We ran HSE06 on a Ca(Al) center in alpha-aluminium oxide (charge +1, spin 1, about C1 symmetry, nucleus: O with 3 Al at 1.87 to 1.96 Å, 1 O at 2.13 Å and 1 Ca at 2.16 Å, 2.13 Å from the atom with the most spin) and found that its ¹⁷O principal hyperfine coupling constant (smallest in magnitude) is 5.57 MHz, its intermediate-magnitude principal value of the ¹⁷O hyperfine tensor is 5.75 MHz, its principal component of A(¹⁷O) with the largest absolute value is -111 MHz and its core spin-polarisation contribution to A_iso(¹⁷O) is 32.5 MHz.

When the Ga(Ge)–Si(Ge) pair in rutile germanium oxide (charge 0, spin 1/2, about Cs symmetry, nucleus: O with 3 Ge at 1.86 to 1.92 Å, 2.6 Å from the atom with the most spin, mean of 2 alike) is calculated with HSE06, the ¹⁷O principal hyperfine coupling constant (smallest in magnitude) is 2.18 MHz, the intermediate-magnitude principal value of the ¹⁷O hyperfine tensor is 2.53 MHz, the principal component of A(¹⁷O) with the largest absolute value is -10.7 MHz and the core spin-polarisation contribution to A_iso(¹⁷O) is 3.25 MHz.

We ran HSE06 on a Bi(Y) center in cubic yttrium(III) oxide (charge -1, spin 1/2, on the Y site with 6 O at a mean 2.28 Å, about C3 symmetry, nucleus: O with 3 Y at 2.19 to 2.28 Å, 2.61 Å from the atom with the most spin, mean of 3 alike) (remark: this charge is never the stable one) and found that its ¹⁷O principal hyperfine coupling constant (smallest in magnitude) is -25.8 MHz, its intermediate-magnitude principal value of the ¹⁷O hyperfine tensor is -25.8 MHz, its principal component of A(¹⁷O) with the largest absolute value is -42.1 MHz and its core spin-polarisation contribution to A_iso(¹⁷O) is 3.94 MHz.

When the Ca(Hf)–V(O) pair in baddeleyite-type hafnium dioxide (charge -1, spin 1/2, on the O site with 3 Hf at a mean 2.08 Å, about C1 symmetry, nucleus: O with 3 Hf at 2.06 to 2.11 Å, 2.11 Å from the atom with the most spin) is calculated with HSE06, the ¹⁷O principal hyperfine coupling constant (smallest in magnitude) is -2.77 MHz, the intermediate-magnitude principal value of the ¹⁷O hyperfine tensor is -3.30 MHz, the principal component of A(¹⁷O) with the largest absolute value is -13.2 MHz and the core spin-polarisation contribution to A_iso(¹⁷O) is 1.43 MHz.

When Ag on Hf's site in HfZrO4 (Pc) (polar orthorhombic phase, Hf and Zr in alternate (001) planes, charge 0, spin 1/2, about C1 symmetry, nucleus: O with 2 Hf at 2.10 to 2.14 Å, 1 Zr at 2.19 Å and 1 O at 2.20 Å, 2.2 Å from the atom with the most spin) is calculated with HSE06, the ¹⁷O principal hyperfine coupling constant (smallest in magnitude) is 3.01 MHz, the intermediate-magnitude principal value of the ¹⁷O hyperfine tensor is 3.50 MHz, the principal component of A(¹⁷O) with the largest absolute value is -168 MHz and the core spin-polarisation contribution to A_iso(¹⁷O) is 49.1 MHz.

We ran HSE06 on the F(O)–V(Mg) pair in rock-salt magnesium monoxide (charge +2, spin 3/2, about C2v symmetry, nucleus: O with 6 Mg at 2.08 to 2.14 Å, 5.12 Å from the atom with the most spin, mean of 2 alike) (remark: HSE06, which gave the structure, may spread the hole too far) and found that its ¹⁷O principal hyperfine coupling constant (smallest in magnitude) is 1.07 MHz, its intermediate-magnitude principal value of the ¹⁷O hyperfine tensor is 1.11 MHz, its principal component of A(¹⁷O) with the largest absolute value is -4.21 MHz and its core spin-polarisation contribution to A_iso(¹⁷O) is 1.41 MHz.

When the Si(Zr)–O(i) pair in monoclinic zirconium oxide (P21/c, monoclinic) (charge +1, spin 1/2, about C1 symmetry, nucleus: O with 1 Si at 1.78 Å and 2 Zr at 2.10 to 2.22 Å, 2.3 Å from the atom with the most spin) is calculated with HSE06, the ¹⁷O principal hyperfine coupling constant (smallest in magnitude) is -1.22 MHz, the intermediate-magnitude principal value of the ¹⁷O hyperfine tensor is -1.32 MHz, the principal component of A(¹⁷O) with the largest absolute value is -40.3 MHz and the core spin-polarisation contribution to A_iso(¹⁷O) is 10.8 MHz.

When the S(O)–V(Si) pair in alpha-quartz silicon(IV) oxide (P3221, trigonal) (charge -1, spin 1/2, about C1 symmetry, nucleus: O with 2 Si at 1.61 to 1.80 Å, part of the defect, 2.74 Å from the atom with the most spin) is calculated with HSE06 (remark: this charge is never the stable one), the ¹⁷O principal hyperfine coupling constant (smallest in magnitude) is 0.59 MHz, the intermediate-magnitude principal value of the ¹⁷O hyperfine tensor is 2.50 MHz, the principal component of A(¹⁷O) with the largest absolute value is 2.82 MHz and the core spin-polarisation contribution to A_iso(¹⁷O) is 0.28 MHz.

When the Al(La)–V(O) pair in hexagonal lanthanum(III) oxide (charge -2, spin 1, on the O site with 4 La at a mean 2.39 Å, about C1 symmetry, nucleus: O with 4 La at 2.32 to 2.43 Å, 4.65 Å from the atom with the most spin, mean of 2 alike) is calculated with HSE06 (remark: the ground state is unsure; probably depends on the cell's size), the ¹⁷O principal hyperfine coupling constant (smallest in magnitude) is 0.58 MHz, the intermediate-magnitude principal value of the ¹⁷O hyperfine tensor is 0.85 MHz, the principal component of A(¹⁷O) with the largest absolute value is -5.25 MHz and the core spin-polarisation contribution to A_iso(¹⁷O) is 1.42 MHz.

When a P(Si) center in zircon (ZrSiO4) (charge -2, spin 1/2, about C1 symmetry, nucleus: O with 1 P at 1.83 Å and 2 Zr at 2.04 to 2.09 Å, 1.83 Å from the atom with the most spin) is calculated with HSE06 (remark: this charge is never the stable one), the ¹⁷O principal hyperfine coupling constant (smallest in magnitude) is -106 MHz, the intermediate-magnitude principal value of the ¹⁷O hyperfine tensor is -106 MHz, the principal component of A(¹⁷O) with the largest absolute value is -158 MHz and the core spin-polarisation contribution to A_iso(¹⁷O) is 12.5 MHz.

We ran HSE06 on S on O's site next to a vacancy of Zn in wurtzite ZnO (P63mc) (charge -1, spin 1/2, about Cs symmetry, nucleus: O with 4 Zn at 1.96 to 1.99 Å, 3.59 Å from the atom with the most spin, mean of 2 alike) (remark: this charge is never the stable one) and found that its ¹⁷O principal hyperfine coupling constant (smallest in magnitude) is -0.42 MHz, its intermediate-magnitude principal value of the ¹⁷O hyperfine tensor is -0.47 MHz, its principal component of A(¹⁷O) with the largest absolute value is -12.1 MHz and its core spin-polarisation contribution to A_iso(¹⁷O) is 3.30 MHz.

We ran HSE06 on the In(Sn)–In(Sn) pair in rutile tin(IV) oxide (P42/mnm, tetragonal) (charge +1, spin 3/2, about C1 symmetry, nucleus: O with 2 Sn at 2.16 to 2.18 Å and 1 In at 2.30 Å, 3.37 Å from the atom with the most spin) (remark: a lower, rearranged state exists; a state with opposed spins is lower; the ground state is unsure) and found that its ¹⁷O principal hyperfine coupling constant (smallest in magnitude) is 26.7 MHz, its intermediate-magnitude principal value of the ¹⁷O hyperfine tensor is 27.1 MHz, its principal component of A(¹⁷O) with the largest absolute value is -105 MHz and its core spin-polarisation contribution to A_iso(¹⁷O) is 37.8 MHz.

We ran HSE06 on the In(Ga)–V(Ga) pair in β-gallia (charge -1, spin 1, on the Ga site with 4 O at a mean 1.84 Å and the Ga site with 6 O at a mean 2.00 Å, about Cs symmetry, nucleus: O with 2 Ga at 1.97 to 1.98 Å, 7.45 Å from the atom with the most spin) and found that its ¹⁷O principal hyperfine coupling constant (smallest in magnitude) is 43.0 MHz, its intermediate-magnitude principal value of the ¹⁷O hyperfine tensor is 44.2 MHz, its principal component of A(¹⁷O) with the largest absolute value is -159 MHz and its core spin-polarisation contribution to A_iso(¹⁷O) is 57.9 MHz.

When Cr on Ti's site in anatase TiO2 (I41/amd) (charge -1, spin 3/2, about D2d symmetry, nucleus: O with 2 Ti at 1.90 to 1.91 Å and 1 Cr at 1.98 Å, 1.98 Å from the atom with the most spin, mean of 2 alike) is calculated with HSE06, the ¹⁷O principal hyperfine coupling constant (smallest in magnitude) is -0.70 MHz, the intermediate-magnitude principal value of the ¹⁷O hyperfine tensor is 1.41 MHz, the principal component of A(¹⁷O) with the largest absolute value is 4.13 MHz and the core spin-polarisation contribution to A_iso(¹⁷O) is 0.08 MHz.

We ran HSE06 on an Os(Ti) center in antiferrodistortive strontium titanium oxide (charge 0, spin 1, about C1 symmetry, nucleus: O with 1 Ti at 1.89 Å, 1 Os at 2.00 Å and 3 Sr at 2.74 to 2.80 Å, 2.0 Å from the atom with the most spin) (remark: some of the distortion may be the host's own) and found that its ¹⁷O principal hyperfine coupling constant (smallest in magnitude) is 2.07 MHz, its intermediate-magnitude principal value of the ¹⁷O hyperfine tensor is 3.78 MHz, its principal component of A(¹⁷O) with the largest absolute value is -4.73 MHz and its core spin-polarisation contribution to A_iso(¹⁷O) is 1.87 MHz.

When W on In's site next to Zn on Ga's site in InGaZnO4 (P2/m) (Ga and Zn ordered in rows, charge +1, spin 1/2, on the In site with 6 O at a mean 2.19 Å, about C1 symmetry, nucleus: O with 1 W at 2.03 Å, 1 Zn at 2.04 Å and 2 In at 2.21 to 2.24 Å, 2.03 Å from the atom with the most spin) is calculated with HSE06, the ¹⁷O principal hyperfine coupling constant (smallest in magnitude) is 2.00 MHz, the intermediate-magnitude principal value of the ¹⁷O hyperfine tensor is 3.00 MHz, the principal component of A(¹⁷O) with the largest absolute value is -12.4 MHz and the core spin-polarisation contribution to A_iso(¹⁷O) is 2.08 MHz.